| Formula | Symmetry | Theory | Remark | Result |
|---|---|---|---|---|
| Au$_{2}$Bi | No. 227 | PET-OMAD-S (machine-learned potential) | without LO-TO splitting | highest-frequency Γ mode without LO–TO splitting 188 cm-1 |
| Li2AgAl | F-43m | DFT-PBEsol | - | elastic stiffness c44 52.12 GPa; Voigt-Reuss-Hill Poisson ratio ν$_{VRH}$ 0.268; longitudinal wave velocity of the polycrystalline aggregate 4.856 km/s; shear sound speed (polycrystalline) 2.736 km/s; elastic-constant Debye temperature T$_{D}$ 366.7 K |